Simulation summary

an O vacancy with added 2 H near the interface of amorphous HfO2 on amorphous InGaZn4O7 (0.9 Å into the amorphous InGaZn4O7 from interface 2) was studied in TASK (remark: one site in one model; a metastable level in HSE06; the glass itself may hold the carrier; the passivant doesn't stay bonded at the defect; the defect moves or rebonds away from this site; a nearby site is lower; a lower state of another sort isn't counted; its depth differs with its charge; the same calculation in HSE06 missed its lab check), where its trap energy E_T − E_V for the +4/+3 transition, with respect to the a-InGaZn4O7 valence band equals 0.48 eV.
Within HISS, V_O + H near the interface of a-Al2O3 on a-InGaZn4O7 (z = 6.4 Å into amorphous InGaZn4O7, with z = 0 at interface 1) (remark: one site in one model; a metastable level in HSE06; the glass itself may hold the carrier; the passivant doesn't stay bonded at the defect; includes a wider rearrangement of the stack; the same calculation in HSE06 missed its lab check) is found to have a trap energy E_T − E_V for the +3/+2 transition, with respect to the a-InGaZn4O7 valence band of 2.94 eV.